Computed values

Q: What does WC give for VTiZrN3 (space group P3m1) ((11-20) biaxial strain, ε_∥ = -3%, ε_⊥ = 0)?
A: The density of states within about 0.2 eV of the Fermi level is 0.458 states/eV per atom.

Task: estimate the PBE+rVV10L result for Sn6In2AgAu (space group C2) (with the lattice vectors of AuCuIn2Sn6) (remark: doubtful).
Answer: density of states within about 0.2 eV of the Fermi level 0.409 states/eV per atom

Task: estimate the PBE+D3(BJ) result for NbTiS3Se (space group P3m1).
Answer: density of states within about 0.2 eV of the Fermi level 0.505 states/eV per atom

Q: What does DFT (LDA) give for MoHfSeTe3 (space group P3m1) ((0001) biaxial strain, ε_∥ = +2%, ε_⊥ = 0)?
A: The density of states within about 0.2 eV of the Fermi level is 0.252 states/eV per atom.

Q: What does DFT-PBE give for CuGaBTe4 (space group I-4) (-1% uniaxial strain along [001])?
A: The density of states within about 0.2 eV of the Fermi level is 0.400 states/eV per atom, the energy relative to the unstrained cell is 0.405 meV/atom and the uniaxial stress, positive in tension is -0.424 GPa.

Q: What does AM05 give for CrMo2NbN4 (space group P2/m)?
A: The density of states within about 0.2 eV of the Fermi level is 0.549 states/eV per atom and the largest spin moment on one atom is 0.002 μB.

Task: estimate the optB88-vdW result for CrBaSb2 (space group I4/mmm).
Answer: density of states within about 0.2 eV of the Fermi level 0.757 states/eV per atom and largest spin moment on one atom 3.304 μB

Q: What does LAK give for Pt2Si3 (space group P63/mmc) (biaxially strained by -0.8% in the (0001) plane)?
A: The density of states within about 0.2 eV of the Fermi level is 0.252 states/eV per atom.

Q: What does TPSS give for NbAs (space group P-6m2)?
A: The density of states within about 0.2 eV of the Fermi level is 0.198 states/eV per atom and the mean Fermi velocity is 3.393 10⁵ m/s.

Task: estimate the DFT (r2SCAN) result for ordered PbGe0.75Sn0.25 (space group P3m1).
Answer: density of states within about 0.2 eV of the Fermi level 0.244 states/eV per atom

Task: estimate the DFT (LDA) result for FeMnSc2Si2 (space group P-4m2).
Answer: density of states within about 0.2 eV of the Fermi level 0.989 states/eV per atom, spin polarisation near the Fermi level -32.79 % and largest spin moment on one atom 1.778 μB

Task: estimate the DFT-PBEsol result for Ni3Pt2Co3 (space group P-4m2).
Answer: density of states within about 0.2 eV of the Fermi level 1.257 states/eV per atom, spin polarisation near the Fermi level -64.17 % and largest spin moment on one atom 1.766 μB

Q: What does DFT-PBEsol give for Ni2FeMn (space group Pmmm) (remark: not the ground state)?
A: The density of states within about 0.2 eV of the Fermi level is 1.259 states/eV per atom, the mean Fermi velocity is 2.236 10⁵ m/s, the spin polarisation near the Fermi level is 39.14 % and the largest spin moment on one atom is 2.280 μB.

Q: What does TPSS give for GePb4 (space group R-3m)?
A: The density of states within about 0.2 eV of the Fermi level is 0.282 states/eV per atom.

Task: estimate the DFT-PBEsol result for NiPd (space group R-3m) (biaxially strained by -0.75% in the (0001) plane).
Answer: density of states within about 0.2 eV of the Fermi level 1.611 states/eV per atom, mean Fermi velocity 2.935 10⁵ m/s, spin polarisation near the Fermi level -75.18 %, largest spin moment on one atom 0.775 μB, energy relative to the unstrained cell 1.857 meV/atom and mean in-plane stress, positive in tension -3.000 GPa

Task: estimate the DFT-PBE result for Pb2CuCdO4 (space group P4/mmm) (at 6 GPa).
Answer: density of states within about 0.2 eV of the Fermi level 0.106 states/eV per atom